* RhCl(PF3) on Rh(111) with 6.0 preadsorbed O atoms per nm², 1.01 nm² cell: optB88-vdW//rev-vdW-DF2 (remark: the same calculation in rev-vdW-DF2 missed its lab check on clean surfaces) formation energy (against Rh(s), HCl(g), HF(g), PH3(g) and H2(g)) -2.60 eV, change in adsorption energy from the clean surface (positive if weaker) 0.83 eV
* CH3NHCH2 adsorbed on Mo(110): optB88-vdW//rev-vdW-DF2 (remark: the same calculation in rev-vdW-DF2 missed its lab check) formation energy (against CH4(g), NH3(g) and H2(g)) 0.65 eV
* CH3N(CH)NH2 on Ru(0001): r2SCAN+rVV10//rev-vdW-DF2 (remark: the same calculation in rev-vdW-DF2 missed its lab check) formation energy (against CH4(g), NH3(g) and H2(g)) 2.38 eV
* substitutional fluorine impurity (F_O) in amorphous InGaZnO4, at an O site originally bonded to Ga at 1.89 Å, Zn at 2.07 Å, In at 2.13 Å, Zn at 2.15 Å, Fermi level at the conduction band minimum, against ½F2 and ½O2: DFT-HSE06 (remark: a learned potential made the glass; not checked against measurements; one site in one model; includes a lasting rearrangement of the glass) formation energy (charge -1) 0.21 eV